Simulation summary

When one H2O molecule in amorphous SiO2 of low density (at one cell's bottleneck, in a ring of 7 Si and 7 O atoms, centred 2.38 Å from the nearest atom of the undisturbed glass, closest contact H to O 1.89 Å) is calculated with transition-state theory on r2SCAN+rVV10 (remark: not checked against measurements; the glass is a bond-switching model; one of the path's saddles is unconfirmed, so the barrier may be too low; a lower path may be missing; uncertain by an order of magnitude or more; a real film may be far more permeable), the log10(P in mol/m/s/Pa) for the given cell, dilute-gas regime, 200 °C is -15.0, the log10(P in mol/m/s/Pa) for the given cell, dilute-gas regime, 400 °C is -15.0 and the log10(P in mol/m/s/Pa) for the given cell, dilute-gas regime, 900 °C is -14.8.
We ran transition-state theory on rev-vdW-DF2 on r2SCAN+rVV10 geometries on one HF molecule in amorphous organosilicate dielectric (SiCOH) averaging 0.33 methyl groups per silicon atom (simulated as Si₃₀C₁₀O₅₅H₃₀) (remark: not checked against measurements; the glass is a bond-switching model; may hold only below about 10^3 Pa; uncertain by an order of magnitude or more; a real film may be far more permeable; in some cells a lower path may be missing, or the gas only turns or shifts at the saddle) and found that its decadic logarithm of the gas permeability coefficient in mol/(m s Pa), low-concentration limit, 25 °C, median of 5 model cells is -12.4.
When one Xe atom in amorphous SiOCN with 11% H (modelled as Si40O40N18C10H14) is calculated with transition-state theory on rev-vdW-DF2 on r2SCAN+rVV10 geometries (remark: not checked against measurements; the glass is a bond-switching model; uncertain by an order of magnitude or more; a real film may be far more permeable), the decadic logarithm of the gas permeability coefficient in mol/(m s Pa), low-concentration limit, 200 °C, median of 5 model cells is -41.4 and the decadic logarithm of the gas permeability coefficient in mol/(m s Pa), low-concentration limit, 400 °C, median of 5 model cells is -33.4.